Computed values

CaZnGa (P-6m2) by DFT-r2SCAN -> Zn 3d PDOS per atom integrated over occupied states 10, EF-referenced center of mass of the occupied Zn 3d partial DOS -7.40 eV, Ga 4s PDOS per atom integrated over occupied states 1.6, EF-referenced center of mass of the occupied Ga 4s partial DOS -6.19 eV, Ga 4p PDOS per atom integrated over occupied states 3.3, EF-referenced center of mass of the occupied Ga 4p partial DOS -1.93 eV
tetragonal Hf9InSn2 (P4/mmm) by DFT-r2SCAN -> Hf 5d PDOS per atom integrated over occupied states 3.1, EF-referenced center of mass of the occupied Hf 5d partial DOS -1.73 eV, In 5s PDOS per atom integrated over occupied states 1.0, EF-referenced center of mass of the occupied In 5s partial DOS -6.59 eV, In 5p PDOS per atom integrated over occupied states 2.5, EF-referenced center of mass of the occupied In 5p partial DOS -2.76 eV
Mo12Ge3Si (Pmmm) by DFT-r2SCAN -> Si 3p PDOS per atom integrated over occupied states 2.8, EF-referenced center of mass of the occupied Si 3p partial DOS -4.45 eV
monoclinic La4N2Te3 (C2/m) by r²SCAN+rVV10 -> single-crystal elastic constant C44 25.5 GPa, single-crystal elastic constant C55 23.7 GPa, single-crystal elastic constant C66 26.7 GPa, single-crystal elastic constant C15 3.1 GPa, single-crystal elastic constant C25 5.4 GPa, single-crystal elastic constant C35 6.6 GPa